HSE06//r2SCAN+rVV10 run on originally adsorbate-free Si(100) with buckled dimer rows in p(2×2) order, with 10.2 S nm⁻² added by adsorption, reaction 1/2 S2(g) → S(surface), surface area of 1.18 nm² per cell (remark: r2SCAN+rVV10 missed its lab check on metals; a rebuilt layer, which a real surface needn't reach) finished: average reaction energy from zero to this coverage = -2.12 eV, mean energy of reaction for raising the coverage from 6.8 per nm² to this value = -1.67 eV
HSE06 run on baddeleyite (ZrO₂), N on the O site neighboring Hf on the Zr site, charge 0, spin 1/2, on the O site with 3 Zr at a mean 2.09 Å, about C1 symmetry, nucleus: Zr with 6 O at 2.04 to 2.27 Å and 1 N at 2.20 Å, 2.2 Å from the atom with the most spin (remark: this charge is never the stable one; the isotropic part lacks core polarization) finished: Zr-91 spin-dipolar hyperfine constant A_dip (A∥ = A_iso + 2A_dip) = 0.56 MHz
r2SCAN run on amorphous indium gallium zinc oxide with an atomic ratio of In:Ga:Zn = 1:1:4, O atom (bonded to 1 In, 1 Ga and 2 Zn; 2.95 Å from the defect) at an O vacancy holding two H (charge 0; as two H on metals; the missing O was bonded to 1 In, 1 Ga and 2 Zn; nearest metals Ga at 1.8 Å, Zn at 2.1 Å, In at 2.4 Å, Zn at 2.6 Å and Ga at 3.3 Å) (remark: not checked against measurements; a learned potential made the glass; with the core hole its sign may differ) finished: O 1s BE shift (initial state only) vs. mean O BE of the defect-free film = 0.41 eV, defect-induced initial-state shift in the O 1s binding energy of the same atom = 0.11 eV
ωB97X-D3(BJ) run on activated complex of the bimolecular gas-phase abstraction in which RuF₅ and CH₃ react to form RuF₄ and CH₃F, quintet path finished: magnitude of the imaginary vibrational frequency = 613 1/cm, length of the extra ruthenium-carbon bond connecting the two reaction partners = 2.47 Å, MBO(Ru–C) for the additional bond between reactants 1 and 2 = 0.42, net Hirshfeld charge on the first reactant moiety = -0.34 e, total spin population on the atoms of the first reactant = 3.77
ωB97M-V/SMD//B3LYP-D4 run on aqueous cleavage of the Si-C bond of SiF3-CH=CH2 (a cluster model of a low-k film, as made or after a plasma) by F⁻, 3 additional explicit H₂O, etchant at 1 mol L⁻¹, associative reaction path (remark: this method missed its lab check; the change with temperature is unreliable) finished: largest free energy barrier at 80 °C measured from the reactants or any preceding minimum = 114.7 kJ/mol, log10(k_Eyring/s⁻¹) per bond at 80 °C with 1 mol/L etchant = -4.1
r2SCAN with HSE06 band edges run on sphalerite (ZnS), Sn on the Zn site, under the most favourable growth conditions for the dopant, Δμ_Sn = -0.47 eV and Δμ_Zn = -1.47 eV relative to the elemental phases (remark: not checked against measurements) finished: defect formation energy ΔH_D,q (q = +2, E_F = E_V) = -1.53 eV, defect formation energy ΔH_D,q (q = +1, E_F = E_V) = -0.04 eV, defect formation energy ΔH_D,q (q = 0, E_F = E_V) = 1.81 eV, defect formation energy ΔH_D,q (q = -1, E_F = E_V) = 5.51 eV, defect formation energy ΔH_D,q (q = -2, E_F = E_V) = 9.09 eV, midgap formation energy = 1.64 eV
transition-state theory on r2SCAN+rVV10 with PBEsol's prefactor run on single Mg adatom at a close-packed step on the V(110) surface (remark: this method missed its lab check on barriers; the search for paths was incomplete; a saddle lies slightly off the traced path) finished: Γ_edge per path for hops along the step foot at 25 °C = 3.1e+09 s⁻¹, Γ_edge per path for hops along the step foot at 100 °C = 1.2e+10 s⁻¹, Γ_edge per path for hops along the step foot at 250 °C = 5.5e+10 s⁻¹
HSE06 on r2SCAN geometries run on Ga₂O₃ (amorphous), O atom (bonded to 3 Ga; 3.12 Å from the defect) (the lower in coupling of 2 such) at an O vacancy (charge +2; the missing O was bonded to 3 Ga; nearest metals Ga at 1.7 Å, Ga at 2.0 Å, Ga at 2.8 Å, Ga at 3.3 Å and Ga at 3.3 Å) (remark: such values missed their lab check; a learned potential made the glass; includes a lasting rearrangement of the glass) finished: ¹⁷O quadrupolar coupling constant C_Q = 4.00 MHz
r2SCAN run on amorphous indium gallium zinc oxide with an atomic ratio of In:Ga:Zn = 5:1:6, In atom (bonded to 5 O; to 6 O without the defect; 3.06 Å from the defect) at interstitial H (charge -1; as H on metal; nearest metals In at 1.9 Å, In at 2.1 Å, Zn at 2.7 Å, Zn at 2.9 Å and In at 3.1 Å) (remark: such values missed their lab check, which had only other elements; a learned potential made the glass; usually not the lowest form at this charge) finished: nuclear quadrupole interaction constant C_Q(¹¹⁵In) = 214 MHz, EFG asymmetry parameter η = 0.56
r2SCAN run on O vacancy with added F near the interface of Al-doped HfO₂/SiO₂ on Si(001), 0.5 Å into the amorphous SiO2 from interface 2, the first interface of SiO2 with HfO2 (remark: one site in one model; the passivant doesn't stay bonded at the defect; not checked against measurements) finished: E_b (>0 bound) vs. interstitial F at 1.5 Å in a-SiO₂, E_F at Si mid-gap = 1.05 eV, F binding energy, E_F at the bottom of the Si conduction band, reference interstitial F 1.5 Å into amorphous SiO₂, positive when bound = 1.05 eV
B3LYP-D4/C-PCM run on acid hydrolysis reaction of SiF₃-OSn(OH)₃ with H₃O⁺ (aqueous Si–O cleavage, Sn silicate cluster model), 3 additional explicit H₂O, etchant at 1 mol L⁻¹, associative reaction path (remark: this method missed its lab check; a structure keeps a stray imaginary mode; the metal has fewer neighbors than in many solids, so may react far more easily than its film; the metal may hold too few waters; forms with a further bridge, which can be much lower, were left out) finished: Gibbs free energy increase at 25 °C between the two points that define the ωB97M-V barrier = 44.2 kJ/mol
RPBE at r2SCAN's lattice run on cuprite Cu₂O, H interstitial neighboring Zn on the Cu site, charge 0, C1 but nearly Cs symmetry, local vibrational mode: the 2nd highest of 3 (remark: the structure may be metastable in r2SCAN) finished: harmonic vibrational wavenumber = 757 1/cm
ωB97X-D3(BJ) run on the reactant complex of the gas-phase protolysis Mo(NH2)2Cl3 + NH3 → Mo(NH2)3Cl2 + HCl, doublet finished: length of the Mo–Cl bond that is cleaved in the reaction = 2.34 Å, Mo-Cl MBO (bond broken on reaction) = 0.98, length of the H–N bond that is cleaved in the reaction = 1.02 Å, H-N MBO (bond broken on reaction) = 0.96, Mo-N bond distance (bond that forms during the reaction) = 2.28 Å, Mayer bond index of the Mo-N bond that the reaction creates = 0.47
RPBE on r2SCAN geometries run on B1 N1, nitrogen recoil atom, hexagonal BN structure, atom with 3 B neighbours, 192 atoms at 0 K, lattice from r2SCAN+rVV10, recoil direction [1 -0.27 -0.73 -0.74] (64° from a bond), passing 0.7 Å from the B atom 4.0 Å along the path, one run with a 29.7 eV recoil (remark: not checked against measurements) finished: excess energy of the relaxed damaged cell over the undamaged cell = 8.89 eV
HISS run on an O vacancy with added F near the interface of SiO2 on Si(001) (model 3), 0.4 Å into the amorphous SiO2 from interface 1 (remark: one site in one model; the passivant doesn't stay bonded at the defect; its rebonding leaves an atom further out short of a bond; its depth differs with its charge; the same calculation in HSE06 missed its lab check) finished: trap energy E_T − E_V for the +1/0 transition, referenced to the Si valence band = 0.66 eV
r2SCAN run on Zn₀.₆₇Mg₀.₃₃O in the NaCl (B1) structure containing 4.17% beryllium on the metal sites, fully relaxed, single Zn₃₀Mg₁₆Be₂O₄₈ SQS (remark: not checked against measurements) finished: unit-cell dimension a = 4.242 Å
PBEsol at r2SCAN's lattice run on Mg1 O1, H interstitial neighboring Na on the Mg site, charge 0, Cs symmetry, local vibrational mode: the 2nd highest of 3, a bend or wag of H across its bond to O finished: harmonic vibrational wavenumber = 1187 1/cm
HSE06 run on baddeleyite-type HfO₂, Y on the Hf site neighboring W on the Hf site, charge -1, spin 1, about C1 symmetry, nucleus: Hf with 7 O at 2.04 to 2.24 Å, 3.4 Å from the atom with the most spin (remark: hardly checked against measurements for such a metal; the isotropic part lacks core polarization) finished: smallest-magnitude principal value of the ¹⁷⁷Hf hyperfine tensor = 7.94 MHz, hafnium-177 hyperfine interaction tensor eigenvalue with the middle absolute value = 8.40 MHz, ¹⁷⁷Hf principal hyperfine coupling constant (largest in magnitude) = 8.96 MHz
r2SCAN run on In₂O₃ (amorphous), O atom (bonded to 4 In at 2.14 to 2.28 Å), quenched sample no. 7, free of defects (remark: such values missed their lab check; a learned potential made the glass) finished: ¹⁷O quadrupolar coupling constant C_Q = 1.90 MHz, EFG asymmetry parameter η = 0.20
transition-state theory on rev-vdW-DF2 run on single Na adatom on clean tetragonal W₂N(001) (β-Mo₂N structure) (remark: the same calculation in r2SCAN+rVV10 missed its lab check on barriers; the surface is metastable, as it has a lower form; only a scale, as the barrier is under 3 kT) finished: jump rate per path along the easiest diffusion direction at 400 °C = 2e+11 s⁻¹
PBEsol run on diffusion of the pair of substitutional S and a vacancy on Cu sites along the (101)[010] symmetric tilt grain boundary in θ-CuAl2 (remark: not checked against measurements; the defect's lowest form includes an antisite, and might come apart; a lower structure of the clean boundary exists) finished: defect segregation energy with respect to bulk CuAl₂ (negative = bound) = -0.61 eV
r2SCAN+rVV10 on rescaled rev-vdW-DF2 geometries run on substitutional Ga at the Ti site 5.1 Å below the Si/Ti-terminated Ti₅Si₃(0001) surface (remark: the same calculation in rev-vdW-DF2 missed its lab check on pure metals; the slab may have a lower magnetic state) finished: reaction energy of Ga-for-Ti substitution by GaH₃ gas, with 3/2 H₂(g) and solid Ti as by-products = 0.38 eV
LDA on r2SCAN+rVV10 geometries run on slab model of the monoclinic ZrO₂ (111) surface (P21/c, free-standing, 6 cation layers), unpassivated, 49 Å² cell containing 2 La_Zr and 1 oxygen vacancy, dopants in the first cation layer at the surface (remark: the same calculation in r2SCAN+rVV10 missed its lab check) finished: segregation energy, E(La at site) − E(La at slab centre) = -1.517 eV per La
r2SCAN molecular dynamics run on surface obtained by adding 7.2 H atoms per nm² to bare Mo(110), recoil ejection of Mo from the surface, Mo launched straight out along the surface normal, 10×Mo-Mo + 2×Mo-H bonds, 1.11 Å under the highest atom, A = 0.84 nm², T = 0 K (remark: this method missed its lab check on differences between elements' cohesive energies; it passes close to another atom) finished: minimum recoil energy for ejection = 7.92 eV, ratio of threshold recoil energy to frozen-atom removal energy = 1.04